PBEsol gives the (001) surface plane of MnSi2 (I4/mmm) (7.3 Å slab) an electron work function of 4.58 eV.

HSE06 gives a neutral vacant Se site (site 3 of 4) in K2B2Se7 (P-1) (44-atom cell, chemical potentials of the pure elements) a formation energy of 0.69 eV.

HSE06 gives Hf2CoNiSi2 (R3m) a mean density of states in a window of roughly ±0.4 eV centred on EF of 0.271 states/eV per atom, a spin polarisation near the Fermi level of -85.72 % and a largest on-site spin moment of 1.357 μ_B.

r2SCAN+SOC predicts that NbC (P63/mmc) has a mean density of states in a window of roughly ±0.4 eV centred on EF of 0.371 states/eV per atom.

HISS gives the (100) surface plane of perovskite LuGaO3 (Pnma) (5.5 Å slab) a CBM depth below vacuum of 2.58 eV.

PBEsol gives a neutral vacant Al site (next to 8 Al, 2 Mo and 2 Ti) in TiWMoAl9 (Fmm2) (36-atom cell, chemical potentials of the pure elements) a formation energy of 1.46 eV.

BEEF-vdW predicts that an Y-on-Ti substitution in anatase TiO2 (I41/amd) (1-in-18 replacement) has a net spin magnetization integrated over the cell of 0.999 μ_B and a largest on-site spin moment of 0.156 μ_B.

PBEsol gives the (110) surface plane of SrY4Rh5 (P4/mmm) (7.2 Å slab) an electron work function of 3.63 eV.

MACE-MPA-0 (machine-learned potential) gives CrMnCoSi (F-43m) an isotropic shear modulus μ (Hill approximation) of 97.69 GPa, a VRH-averaged elastic modulus E of 242.7 GPa, a c11 of 254.7 GPa, a c12 of 108.2 GPa, a c44 of 118.4 GPa and a polycrystalline Poisson's ratio ν (Hill average) of 0.242.

PBEsol gives the (110) surface plane of RhBi4 (P4/nbm) (19.9 Å slab) a γ_surf of 0.62 J m-2.

PBEsol gives an Ir-on-Pt substitution in CrPt4PdP (P4/mmm) (1-in-16 replacement) a length of lattice vector a of 3.890 angstrom, a lattice constant c of 6.770 angstrom, a mean dopant-site bond length (CN = 2) of 2.383 angstrom and a change in average atomic volume of -0.399 %.

HSE06 gives a neutral vacant Ti site (site 1 of 2) in HfTi3Si4 (Pmc21) (32 atoms/cell) a mean density of states in a window of roughly ±0.4 eV centred on EF of 0.341 states/eV per atom.

LDA gives the (110) surface plane of MgTiIrAl (F-43m) (8.8 Å slab) (remark: doubtful: it includes the strain energy of another functional's geometry) a γ_surf of 2.02 J m-2.

r²SCAN predicts that ScPd5Sb (P4/mmm) has a length of lattice vector a of 4.053 angstrom and a lattice constant c of 7.324 angstrom.

r2SCAN+SOC predicts that Ta substituting for Nb (site 1 of 3) in Nb3V2C2N3 (P3m1) (1 in 12) has a mean density of states in a window of roughly ±0.4 eV centred on EF of 0.505 states/eV per atom.

r²SCAN gives Sc6Al2PO11 (P1) (middle pair) a computed widest DOS gap near the Fermi level EF of 1.987 eV and a computed energy separation between the highest filled and lowest empty states of 1.987 eV.